Computed values

titanium boride (TiB) (space group Pnma), (001) slab, d_slab = 9.1 Å by DFT-PBE => mean distance to the nearest neighbour 2.025 Å, distance between the film's outermost nuclei 8.044 Å, shortest distance between two atoms 1.744 Å